Formula & Symmetry & System & Method & Remark & Result \\
\hline
Mo & - & (111) surface, 4.6 Å thick film & LDA (VWN) & doubtful & density of states within about 0.2 eV of the Fermi level 0.710 states/eV per atom \\
FeB-type LaSi & - & (010) surface, 6.0 Å thick film & PBE & - & density of states within about 0.2 eV of the Fermi level 1.093 states/eV per atom \\
TaW$_{2}$Mo & Cmm2, #35 & (010) surface, 4.5 Å thick film & LDA & - & density of states within about 0.2 eV of the Fermi level 1.014 states/eV per atom \\
Cu & Fm-3m & - & PBEsol & - & density of states within about 0.2 eV of the Fermi level 0.299 states/eV per atom; mean Fermi velocity 10.92 10⁵ m/s \\
rock salt GeC & - & - & WC & - & density of states within about 0.2 eV of the Fermi level 0.424 states/eV per atom; mean Fermi velocity 7.171 10⁵ m/s \\
CoPtGeSi & P2$_{1}$, #4 & (100) surface, 4.8 Å thick film & LDA & - & density of states within about 0.2 eV of the Fermi level 0.771 states/eV per atom \\
Ru$_{2}$Ir & - & slab cut parallel to the (0001) plane, parent-cubic {111} orientation, thickness of about 13 Å, with replacement of the outermost ruthenium by silver & PW91 & - & density of states within about 0.2 eV of the Fermi level 0.758 states/eV per atom \\
MnP-type PdSi & Pnma, #62 & (100) surface, 11.1 Å thick film & PBE & - & density of states within about 0.2 eV of the Fermi level 0.414 states/eV per atom \\
beta-MoGe$_{2}$ & - & (101) surface, 6.2 Å thick film & PBE & - & density of states within about 0.2 eV of the Fermi level 0.776 states/eV per atom \\
TiSi & - & slab cut parallel to the (010) plane, thickness ~10 Å, Mo replacing the outermost Ti atoms & LDA & - & density of states within about 0.2 eV of the Fermi level 0.893 states/eV per atom \\
PbSnSe$_{3}$ & P3m1, #156 & free-standing 2D crystal, layer number N = 1 & r²SCAN+rVV10 & - & density of states within about 0.2 eV of the Fermi level 0.321 states/eV per atom \\
NiCuAl2 & P4/mmm & (110) surface, 6.2 Å film & PBEsol & - & density of states within about 0.2 eV of the Fermi level 0.425 states/eV per atom \\
ordered Ta$_{0.5}$Nb$_{0.5}$C & R-3m, #166 & (11-20) surface, 7.9 Å thick film & PBE & - & density of states within about 0.2 eV of the Fermi level 0.476 states/eV per atom \\
NbMnGe & P-62m & - & LDA & - & density of states within about 0.2 eV of the Fermi level 0.756 states/eV per atom; spin polarisation near the Fermi level 19.74 %; largest spin moment on one atom 0.592 μB \\
LiNiP & P4/nmm & (100) surface, 7.5 Å film & PBE & - & density of states within about 0.2 eV of the Fermi level 0.590 states/eV per atom \\
PdPtTe$_{2}$ & R3m, #160 & - & PBEsol & - & density of states within about 0.2 eV of the Fermi level 0.494 states/eV per atom; mean Fermi velocity 7.959 10⁵ m/s \\